Crystal, Symmetry, Case, Method, Result
MoC, P-6m2, "K diffusion via vacancies, on the Mo sublattice, in a pair with one Mo vacancy", r²SCAN, q_Bader(K) at the transition state 0.60 e; local magnetic moment on K in the transition state 0 μB; relaxation volume at the saddle point 10.8 Å³; d_min(K-C) at the TS 2.42 Å; d_min(K-Mo) at the TS 2.92 Å
Nb₄N₃, I4/mmm, "K_Nb, lowest-energy inequivalent site", r²SCAN, K Bader charge 0.59 e; magnetic moment on the K atom 0 μB; trace of the relaxation volume tensor 6.8 Å³; shortest potassium-nitrogen distance 2.37 Å; shortest potassium-niobium distance 2.99 Å